First-principles data

Crystal & Space group & System & Functional & Remark & Result \\
\hline
(001)-oriented monoclinic HfO2 between (001)-oriented TaN electrodes & - & Ta atom (bonded to 6 N at 2.02 to 2.44 Å and 2 Ta at 2.72 to 2.76 Å; 2.0 Å into the electrode from the electrode's outer plane) in a stack & r²SCAN & one small model of the interface; the stack has a lower, rebuilt form & ground-state atoms-in-molecules (AIM) charge on Ta 1.78 e \\
Ge-doped monoclinic ZrO2 (P21/c) with 3.12% of cation sites doped and uncompensated O vacancies on 1.56% of O sites & - & 0 GPa, Zr31GeO63 quasirandom supercell, single configuration & r2SCAN+rVV10 & - & ρ 5.777 g/cm^3; effective polar phonon frequency 348 cm-1 \\
wurtzite AlN with Ca on 8.33% of the cation sites and Ge on 8.33% of the cation sites & - & stress-free, one quasi-random Al40Ca4Ge4N48 cell, single domain & r2SCAN+rVV10 & not checked against measurements & elastic constant C11 350 GPa; elastic constant C12 131 GPa; elastic constant C13 109 GPa; elastic constant C33 332 GPa; elastic constant C44 102 GPa \\
amorphous In-Zn oxide (In:Zn = 1:1) & - & Zn atom (bonded to 5 O; 2.82 Å from the defect) at an O vacancy (charge 0; the missing O was bonded to 3 In and 1 Zn; nearest metals Zn at 1.8 Å, In at 2.0 Å, In at 2.5 Å, In at 2.7 Å and Zn at 2.8 Å) & r²SCAN & such values missed their lab check; a learned potential made the glass; the sign means little, as η is near 1 & QCC C_Q for Zn-67 -15.0 MHz; EFG asymmetry parameter η 0.99 \\
a 6-atom Mo cluster on α-cristobalite SiO2(101) with 4.9 F per nm² & - & unreacted with the surface & HSE06+D3(BJ)//r2SCAN+rVV10 & the same calculation in r2SCAN+rVV10 missed its lab check; rests on an intact structure that is metastable against reacting with the surface; the flat form isn't level & energy of the heaped or upright form less the flat-lying form -2.84 eV \\
Hf/N-terminated HfN(100) with adsorbed Hf(CH2)(CH3) & - & - & rev-vdW-DF2 & - & d_min(Hf–N), adsorbate Hf to surface N 2.08 Å; shortest Hf-Hf bond length at the adsorbate/surface interface 3.08 Å; d_min(C–Hf), adsorbate C to surface Hf 2.31 Å; longest Hf-C bond length in the adsorbate 2.32 Å; longest C-H bond length in the adsorbate 1.13 Å; longest Hf-H bond length in the adsorbate 2.28 Å \\
wurtzite AlN & P63mc, #186 & interstitial oxygen atom (O_i), net charge -1, electron spin 1/2, roughly Cs local symmetry & HSE06 & this charge is never the stable one & sum of Al atomic spin populations 0.03 electrons; sum of N atomic spin populations 0.73 electrons; sum of O atomic spin populations 0.24 electrons \\
Mg/Zr co-substituted wurtzite AlN with cation-site fractions of 8.33% Mg and 8.33% Zr & - & (0001) film, biaxial strain ε = -1%, one quasi-random cation arrangement in an Al40Mg4Zr4N48 cell & PBEsol & not checked against measurements & ε11^S (static, ⊥ c) 9.02; static dielectric tensor component ε33 at fixed strain 11.61 \\
gas-phase dissociative electron attachment e⁻ + SiF4(NHMe2) → SiF4⁻ + HNMe2 & - & - & PBE0-D3(BJ)//ωB97X-D3(BJ) & not checked against measurements & thermochemical threshold at 0 K 0.76 eV \\
H/GaN(0001), with the reaction site excluded from the H coverage & - & reaction NH2* + H* → NH* + H2(g) (elimination from an adsorbed fragment; the group's H leaves with the other site's H) at two neighbouring top atoms (Ga-NH2 and Ga-H), H-covered to 0.75 monolayer, 1.05 nm² periodic surface cell & transition-state theory on HSE06-D3(BJ)//r2SCAN+rVV10 & not checked against measurements; the surface rearranged as it relaxed & base-10 logarithm of the barrier-crossing rate constant in s⁻¹ at 700 °C 3.7; base-10 logarithm of the barrier-crossing rate constant in s⁻¹ at 900 °C 5.4; base-10 logarithm of the barrier-crossing rate constant in s⁻¹ at 1100 °C 6.6 \\
Si-terminated TaSi2(10-12) surface with one Si atom at 0.4 Å depth replaced by B & - & B moves off-site on relaxation & BEEF-vdW on rescaled rev-vdW-DF2 geometries & the same calculation in rev-vdW-DF2 missed its lab check on pure metals & energy change on replacing one silicon atom with boron drawn from gaseous BH3 less 3/2 H2, the removed atom going to solid silicon 0.11 eV; segregation energy ΔE_seg referenced to a like site 4.2 Å beneath the surface (negative values favour this site) -0.50 eV \\
Σ35 (513)[11-2] symmetric tilt grain boundary in fcc Ir & - & - & PBEsol + spin-orbit coupling + Landauer transport & the same calculation in r2SCAN missed its lab check & specific resistance 0.527 fΩ m²; 1 − T̄ (T̄ = mean electron transmission probability) 50.6 %; specific Landauer conductance (per unit area) 0.9592 ×10¹⁵ S/m² \\
H2 molecule at an interstitial site in amorphous InGaZnO with an In:Ga:Zn ratio of 1:4:1 & - & void-adjacent site average & r²SCAN & a learned potential made the glass; not checked against measurements & lowest single-hop migration barrier of H2 in charge state 0 1.13 eV; minimum energy barrier for a single hop from H2 to one H on a metal atom plus a hydroxyl, charge 0 0.75 eV \\
wet-etch step in which aqueous HF2⁻ breaks the Si-Sn bond of the SiGeSn cluster model SiH3-SnH3 & - & explicit solvation by 3 further H2O, 1 mol dm⁻³ etchant, by an associative mechanism & DLPNO-CCSD(T)/CBS//B3LYP-D4 plus ωB97M-V/SMD solvation & this method missed its lab check & ΔG‡ at 25 °C (maximum rise in G from the reactants or any prior minimum) 65.2 kJ mol⁻¹; per-bond log10 TST rate (rate in s⁻¹) for 1 M etchant at T = 25 °C 1.4 \\
cyclo[C(O)CHCHCHCHCHCHCH](ads) + O(ads) → cyclo[C(O)CCHCHCHCHCHCH](ads) + OH(ads) on Cu(111) & - & - & rev-vdW-DF2 & not checked against measurements & reaction energy with each species adsorbed separately 0.24 eV \\
intermediate in the aqueous cleavage of the Si-H bond of Si(OSiH3)2(SiH3)-H (a cluster model of silicon's native oxide) by HF & - & 3 further explicit waters, etchant at 1 mol/L, associative path; at this point: adduct & ωB97M-V/SMD//B3LYP-D4 & - & Wiberg bond index (WBI) for the Si-H bond to the departing group 0.84; central Si atomic charge (IAO) 1.25 e; IAO atomic charge on the departing H atom -0.21 e; Wiberg bond order (WBO) of the new silicon–fluorine bond 0.44 \\